First-principles data

crystal  space group  theory  remark  net magnetization [μB per atom]
Na2Si3O7  P-42_1m  r²SCAN  -  0.00
Sr2CaF6  P3_112  r2SCAN+rVV10  -  0.00
V5S9  C2  r²SCAN  the magnetic order is undecided  0.43
YbBe11Se12  P-31m  HSE  -  0.00
La2SbN  C2/c  r2SCAN+rVV10  -  0.00
LiCa2Mg2AlN4  C2/m  r²SCAN  -  0.00
Sc3Ge2Sb  Pmmn  r2SCAN+rVV10  -  0.00
SbBr3  R-3  r2SCAN+rVV10  -  0.00
Ba4Fe3Cr(SO4)8  P1  r2SCAN+U  -  0.00
Ta2NbHg  P4/nmm  r²SCAN  -  0.00
KGaPo2  I4/mcm  r²SCAN  -  0.00
NaCu2Sn  R-3m  r2SCAN+rVV10  -  0.00